First-principles data

We ran PBEsol on the (100) surface of BaMnFeP2 in I-4m2 (3.8 Å film) and found that its net magnetic moment μ is 0.96 Bohr magnetons per atom.
When Ti<sub>2</sub>VSe<sub>6</sub> in C2/m is calculated with LDA, the net magnetic moment μ is 0.05 Bohr magnetons per atom.
We ran HSE12 on Co<sub>3</sub>Si<sub>2</sub>Ge in P-3m1 and found that its net magnetic moment μ is 0.48 Bohr magnetons per atom.
We ran r2SCAN on MnIr<sub>4</sub> (001) in I4/m (3.8 Å slab) (remark: not the ground state; doubtful) and found that its net magnetic moment μ is 0.51 Bohr magnetons per atom.
When RbCuMnTe<sub>2</sub> in F222 is calculated with PBEsol, the net magnetic moment μ is 1.00 Bohr magnetons per atom.
We ran OFR2 on Mn<sub>2</sub>AlZn in P4/mmm and found that its net magnetic moment μ is 1.19 Bohr magnetons per atom.
We ran HSE06 on SrCa<sub>5</sub>Ir<sub>2</sub>O<sub>12</sub> in P1 and found that its net magnetic moment μ is 0.30 Bohr magnetons per atom.
We ran PBEsol+SOC on Sc<sub>3</sub>MnN in R-3c and found that its net magnetic moment μ is 0.56 Bohr magnetons per atom.